With r²SCAN+rVV10, we obtain for Si-site Cd in SiS2 (silicon disulfide) (No. 14) (substituted fraction x = 1/12) a calculated largest energy gap near the Fermi level of 2.168 eV and a calculated energy of the lowest unoccupied state relative to the highest occupied state of 2.168 eV.
Calculations on a neutral missing Ca atom in CaMg2MnSe4 (No. 69) (simulation box of 32 atoms) with HSE06 yield a calculated largest energy gap near the Fermi level of 0.817 eV, a calculated energy of the lowest unoccupied state relative to the highest occupied state of 0.809 eV, a total spin moment per cell of 0.000 Bohr magnetons and a largest on-site spin moment of 4.468 Bohr magnetons.
With HSE06, we obtain for ZnSnF6 (zinc hexafluorostannate) (No. 148) a calculated largest energy gap near the Fermi level of 6.346 eV and a calculated energy of the lowest unoccupied state relative to the highest occupied state of 6.346 eV.
Calculations on a neutral missing Se atom (next to 1 Ga and 3 Rh) in a sheet of RhGaSe3 (simulation box of 20 atoms) with HISS yield a calculated largest energy gap near the Fermi level of 1.359 eV and a calculated energy of the lowest unoccupied state relative to the highest occupied state of 1.359 eV.
With HSE06, we obtain for a neutral missing Ge atom in SrGeN2 (No. 122) (simulation box of 32 atoms) (remark: doubtful) a calculated largest energy gap near the Fermi level of 1.459 eV.
Calculations on Te-site Rh in InSiTe3 (No. 162) (substituted fraction x = 1/18) with HSE06+D3(BJ) yield a calculated largest energy gap near the Fermi level of 0.498 eV, a calculated energy of the lowest unoccupied state relative to the highest occupied state of 0.498 eV, a total spin moment per cell of 1 Bohr magnetons and a largest on-site spin moment of 0.653 Bohr magnetons.
With HSE06, we obtain for LiSr4B3N6 (No. 229) a calculated largest energy gap near the Fermi level of 3.216 eV and a calculated energy of the lowest unoccupied state relative to the highest occupied state of 3.216 eV.
With r²SCAN+D3(BJ), we obtain for BaLaAuTe3 (Cmcm) a calculated largest energy gap near the Fermi level of 1.141 eV and a calculated energy of the lowest unoccupied state relative to the highest occupied state of 1.141 eV.
With HISS, we obtain for Ti2Si3C5 (No. 44) a calculated largest energy gap near the Fermi level of 1.883 eV and a calculated energy of the lowest unoccupied state relative to the highest occupied state of 1.883 eV.
Calculations on Y substituting for Hf in MnHfF6 (Fm-3m) (1 in 4) with r²SCAN50 (remark: doubtful: the run may have ended in a false, metastable or unconverged electronic or spin state) yield a calculated largest energy gap near the Fermi level of 6.356 eV.
With optB88-vdW, we obtain for cubic calcium metasilicate perovskite a calculated largest energy gap near the Fermi level of 4.061 eV and a calculated energy of the lowest unoccupied state relative to the highest occupied state of 4.061 eV.
With DD-RSH-CAM, we obtain for Ba2SrTi3O9 (Cm) a calculated largest energy gap near the Fermi level of 4.476 eV and a calculated energy of the lowest unoccupied state relative to the highest occupied state of 4.476 eV.
With HSE06, we obtain for Ga substituting for Sn in SnGe3Se3Te (R3m) (1 in 4) a calculated largest energy gap near the Fermi level of 0.321 eV and a calculated energy of the lowest unoccupied state relative to the highest occupied state of 0.000 eV.
Calculations on neutral Cu at an interstitial site in BaRuSbO6 (No. 149) (simulation box of 27 atoms) with WC yield a calculated largest energy gap near the Fermi level of 1.508 eV and a calculated energy of the lowest unoccupied state relative to the highest occupied state of 0.453 eV.
With r²SCAN, we obtain for As-site Si (site 1 of 7) in In3Al4As7 (No. 8) (substituted fraction x = 1/21) a calculated largest energy gap near the Fermi level of 1.112 eV and a calculated energy of the lowest unoccupied state relative to the highest occupied state of 0.000 eV.
Calculations on Zn substituting for Au (site 1 of 3) in ScAu3O6 (P-1) (1 in 9) with HSE06 yield a calculated largest energy gap near the Fermi level of 2.272 eV and a calculated energy of the lowest unoccupied state relative to the highest occupied state of 0.000 eV.
With HSE06, we obtain for P-site Ge in In2Al2PSb3 (No. 115) (substituted fraction x = 1/4) a calculated largest energy gap near the Fermi level of 0.977 eV and a calculated energy of the lowest unoccupied state relative to the highest occupied state of 0.000 eV.
With r²SCAN, we obtain for InAl5P2As4 (No. 156) a calculated largest energy gap near the Fermi level of 1.014 eV and a calculated energy of the lowest unoccupied state relative to the highest occupied state of 1.014 eV.
Calculations on Sc2In3GaN6 (No. 156) with DD-RSH-CAM yield a calculated largest energy gap near the Fermi level of 2.429 eV and a calculated energy of the lowest unoccupied state relative to the highest occupied state of 2.429 eV.
Calculations on a neutral Ca vacancy in perovskite CsCaH3 (Pm-3m) (40-atom cell) with r²SCAN yield a calculated largest energy gap near the Fermi level of 3.157 eV and a calculated energy of the lowest unoccupied state relative to the highest occupied state of 0.000 eV.
Calculations on Ge-site Sn in ZrGeO4 (zirconium germanate) (No. 88) (substituted fraction x = 1/4) with DD-r²SCANH yield a calculated largest energy gap near the Fermi level of 6.655 eV and a calculated energy of the lowest unoccupied state relative to the highest occupied state of 6.655 eV.
Calculations on a neutral missing O atom (site 3 of 8) in ZrTi2GeO8 (No. 8) (simulation box of 36 atoms) with mBJ yield a calculated largest energy gap near the Fermi level of 2.378 eV and a calculated energy of the lowest unoccupied state relative to the highest occupied state of 2.378 eV.
Calculations on S-site Bi (next to 3 Cd and 1 Mg) in Mg2Cd3HgS6 (No. 8) (substituted fraction x = 1/18) with WC yield a calculated largest energy gap near the Fermi level of 0.208 eV and a calculated energy of the lowest unoccupied state relative to the highest occupied state of 0.000 eV.
With PBEsol+D3, we obtain for Mg2TeO5 (No. 15) a calculated largest energy gap near the Fermi level of 2.538 eV and a calculated energy of the lowest unoccupied state relative to the highest occupied state of 2.538 eV.